Simulation summary

Within DFT (PBEsol), the Y4Sc3 (101) surface (I4/mmm) (13.6 Å film) is found to have an avg. NN distance rNN of 3.212 Å, a slab thickness between the outermost nuclei of 13.22 Å and a closest atom–atom distance of 3.047 Å. Within DFT (r2SCAN), the BaPd8P2 (001) surface (C2/m) (7.5 Å film) is found to have an avg. NN distance rNN of 2.385 Å, a slab thickness between the outermost nuclei of 5.595 Å and a closest atom–atom distance of 2.223 Å. Within DFT (r2SCAN), the (10-10) surface of Sc4Au3Ge (R-3m) (6.8 Å film) is found to have an avg. NN distance rNN of 2.755 Å, a slab thickness between the outermost nuclei of 5.511 Å and a closest atom–atom distance of 2.693 Å. the Pt2CuZn (100) surface (I4/mmm) (5.9 Å film) was studied in DFT (r2SCAN), where its avg. NN distance rNN equals 2.610 Å, its slab thickness between the outermost nuclei equals 4.032 Å and its closest atom–atom distance equals 2.569 Å. The (100) surface of BaAu3Ge (I4mm) (4.7 Å film) was studied in DFT (r2SCAN), where its avg. NN distance rNN equals 2.667 Å, its slab thickness between the outermost nuclei equals 2.786 Å and its closest atom–atom distance equals 2.501 Å. the CaNi2O5 (100) surface (Pmmn) (5.4 Å film) was studied in DFT (r2SCAN), where its avg. NN distance rNN equals 1.729 Å, its slab thickness between the outermost nuclei equals 4.100 Å and its closest atom–atom distance equals 1.402 Å. Within DFT (r2SCAN), the CoNi2Si6 (100) surface (C2/m) (7.6 Å film) is found to have an avg. NN distance rNN of 2.300 Å, a slab thickness between the outermost nuclei of 5.782 Å and a closest atom–atom distance of 2.254 Å. the Ga2Al3As3Sb2 (100) surface (I-4m2) (8.3 Å film) was studied in hybrid DFT (HSE06), where its avg. NN distance rNN equals 2.504 Å, its slab thickness between the outermost nuclei equals 7.046 Å and its closest atom–atom distance equals 2.428 Å. Within DFT (r2SCAN), the BaCuBi (100) surface (I41md) (9.4 Å film) is found to have an avg. NN distance rNN of 2.886 Å, a slab thickness between the outermost nuclei of 7.571 Å and a closest atom–atom distance of 2.513 Å. Within DFT (r2SCAN), the CoS2Cl2 (001) surface (C2/m) (7.0 Å film) is found to have an avg. NN distance rNN of 2.104 Å, a slab thickness between the outermost nuclei of 6.040 Å and a closest atom–atom distance of 1.914 Å. The (100) surface of Zn5S2SeTe2 (I-4m2) (4.0 Å film) was studied in hybrid DFT (HSE06), where its avg. NN distance rNN equals 2.375 Å, its slab thickness between the outermost nuclei equals 3.614 Å and its closest atom–atom distance equals 2.248 Å. the BaPdO3 (10-10) surface (P63mc) (14.7 Å film) was studied in hybrid DFT (HSE06), where its avg. NN distance rNN equals 2.134 Å, its slab thickness between the outermost nuclei equals 12.96 Å and its closest atom–atom distance equals 1.981 Å. the IrNi4 (101) surface (I4/m) (9.0 Å film) was studied in DFT (PBEsol), where its avg. NN distance rNN equals 2.419 Å, its slab thickness between the outermost nuclei equals 8.047 Å and its closest atom–atom distance equals 2.376 Å. A (010) film of PtPd4Bi (about 8 Å thick (on the ordered crystal's own axes), with Ni for the outermost Pd) was studied in DFT (PBEsol), where its avg. NN distance rNN equals 2.543 Å, its height difference Δz between the highest and lowest atoms equals 6.261 Å and its distance from a substituent to the closest unsubstituted atom of the slab equals 2.519 Å. Within r²SCAN+D3(BJ), a free-standing 2D crystal of Fe2NiTe2 (Ibam) (2 layers) is found to have an avg. NN distance rNN of 2.480 Å, a height difference Δz between the highest and lowest atoms of 10.86 Å and a mean layer spacing of 7.050 Å. Within DFT (r2SCAN), the Hf4ZrC5 (110) surface (I4/m) (20.7 Å film) is found to have an avg. NN distance rNN of 2.254 Å, a slab thickness between the outermost nuclei of 19.63 Å and a closest atom–atom distance of 2.086 Å. Within DFT (r2SCAN), the PtAuAg2 (110) surface (Pmm2) (6.9 Å film) is found to have an avg. NN distance rNN of 2.792 Å, a slab thickness between the outermost nuclei of 4.863 Å and a closest atom–atom distance of 2.678 Å. The (100) surface of Hf2Rh2Au (P4/mbm) (7.4 Å film) was studied in DFT (PBEsol), where its avg. NN distance rNN equals 2.668 Å, its slab thickness between the outermost nuclei equals 5.969 Å and its closest atom–atom distance equals 2.614 Å. The (100) surface of Th2Pd2In (P4/mbm) (11.7 Å film) was studied in DFT (r2SCAN), where its avg. NN distance rNN equals 2.899 Å, its slab thickness between the outermost nuclei equals 10.14 Å and its closest atom–atom distance equals 2.799 Å. the Mg4ZrZn5 (110) surface (P4/mmm) (9.1 Å film) was studied in DFT (r2SCAN), where its avg. NN distance rNN equals 2.798 Å, its slab thickness between the outermost nuclei equals 7.545 Å and its closest atom–atom distance equals 2.773 Å. Within DFT (r2SCAN), the BaSr2RhO5 (010) surface (Immm) (8.9 Å film) is found to have an avg. NN distance rNN of 2.157 Å, a slab thickness between the outermost nuclei of 8.461 Å and a closest atom–atom distance of 1.921 Å. A (110) thin film of MgMnAu2 (about 9 Å thick, with Zn for the outermost Mg) was studied in DFT (PBEsol), where its avg. NN distance rNN equals 2.708 Å, its height difference Δz between the highest and lowest atoms equals 6.663 Å and its distance from a substituent to the closest unsubstituted atom of the slab equals 2.699 Å. the Sc5GeTe4 (100) surface (I4/m) (13.7 Å film) was studied in DFT (r2SCAN), where its avg. NN distance rNN equals 2.757 Å, its slab thickness between the outermost nuclei equals 13.40 Å and its closest atom–atom distance equals 2.626 Å. the Zr3Ta2AlC2 (11-20) surface (P3m1) (6.3 Å film) was studied in DFT (r2SCAN), where its avg. NN distance rNN equals 2.310 Å, its slab thickness between the outermost nuclei equals 4.971 Å and its closest atom–atom distance equals 2.071 Å.